DFT results

r²SCAN predicts that the (131) surface of rubidium gadolinium scandium oxide Rb<sub>3</sub>GdSc<sub>2</sub>O<sub>6</sub> (C2/m) has an E<sub>vac</sub> − E<sub>VBM</sub> of 3.5 eV.
r²SCAN predicts that the sodium tantalum nitride NaTaN<sub>2</sub> (P-62m) has a bulk modulus B<sub>0</sub> of 67 GPa.
r²SCAN gives the (311) intermetallic LiFeIr<sub>2</sub> surface (Fm-3m) a workfunction of 4.3 eV.
r2SCAN+rVV10 gives MgGeAs2 (I-42d) a ΔE<sub>f</sub> of -0.3 eV atom⁻¹.